Crystal	Symmetry	Theory	Density of states within about 0.2 eV of the Fermi level [states/eV per atom]	Mean Fermi velocity [10⁵ m/s]
PtAl	P4/mmm	AM05	0.347	8.767